Computed values

Within AK13, Ti3Pt2NiSi3 (space group P3m1) (+1% uniaxial strain along [11-20]) (remark: doubtful) is found to have a mean electron mass of 0.57 m_e.
NiSeO (space group P213) was studied in HSE06, where its calculated band gap equals 0.0 eV.